Calculated properties

With r²SCAN on HSE06 geometries, we obtain for the Hf_{Al}-C_{N} associate in wurtzite AlN (charge +1, spin 1/2, about C3v symmetry, nucleus: Al with 4 N at 1.89 Å, 4.26 Å from the atom with the most spin, mean of 6 alike) (remark: the isotropic part lacks core polarization) an isotropic ²⁷Al HFCC of 0.00 MHz and an axial part b of the aluminum-27 hyperfine interaction (A∥ = A_iso + 2b) of 0.60 MHz.

Calculations on interstitial W in alpha-Al2O3 in R-3c (charge +2, spin 1, about S6 symmetry, nucleus: Al with 6 O at 1.82 to 2.00 Å, 3.71 Å from the atom with the most spin, mean of 6 alike) with HSE06 (remark: the isotropic part lacks core polarization) yield an isotropic ²⁷Al HFCC of 4.40 MHz and an axial part b of the aluminum-27 hyperfine interaction (A∥ = A_iso + 2b) of 0.59 MHz.